Simulation summary

## α-cristobalite SiO2(101) with 4.9 single silanols per nm², band of the Si-O stretch of OH bonded to Si (mixed with the motion of the slab's own bonds; one mode per cell) at the reacting site after the step O-Hf(OMe)3* + H2S → O-Hf(OMe)2(SH)* + MeOH (earlier: Hf(OMe)4 monomer binds at O-H and loses OMe as MeOH), 1.6 nm² cell
rev-vdW-DF2 results
remark: the product may have lower forms
average length of the bonds undergoing the stretching vibration: 1.643 angstrom